Calculated properties

At the r2SCAN+rVV10//rev-vdW-DF2 level, the surface reaction HBr(ads) → Br(ads) + H(ads) on Mo(321) (remark: not checked against measurements) shows a ΔE_rxn (species adsorbed separately) of -2.99 eV. According to rev-vdW-DF2, the conversion of Al(N(CH3)2)2 and TiCl4 into Al(N(CH3)2)2Cl and TiCl3 (all adsorbed) on the aluminum-terminated (110) face of Al3Ti (remark: this method puts whole depositions too far uphill) has a ΔE_rxn (species adsorbed separately) of 0.08 eV. At the RPBE//rev-vdW-DF2 level, the reaction Ni(EtCp)* → Ni* + (EtCp)* on Si-terminated NiSi2(111) (remark: this method puts whole depositions too far uphill) shows a ΔE_rxn (species adsorbed separately) of 0.17 eV. At the r2SCAN+rVV10//rev-vdW-DF2 level, the reaction CHCHCCHCH* → CHCHC* + C2H2* on Si-terminated PtSi(011) (axes b < a < c) (remark: not checked against measurements) shows a ΔE_rxn (species adsorbed separately) of 1.41 eV.